DFT results

compound	symmetry	theory	remark	undoped Seebeck coefficient with scattering by density of states (300 K) [μV/K]	undoped Seebeck coefficient with scattering by density of states (600 K) [μV/K]	undoped Seebeck coefficient with scattering by density of states (900 K) [μV/K]
Cd2GeAs4	Pnma	r2SCAN+SOC	The undoped crystal's own electrons and holes change the coefficient by 10 μV/K or more up to 10¹⁸ per cm³ at 600 K and up to 10¹⁹ at 900 K, and the second set's often at heavier doping and lower temperature too. Those values, of which some even have their sign reversed, hang on the gap, and on giving electrons and holes the same relaxation time. r2SCAN usually makes a gap too narrow. HSE06 gives these bands a gap of 0.66 eV	-604	-299	-183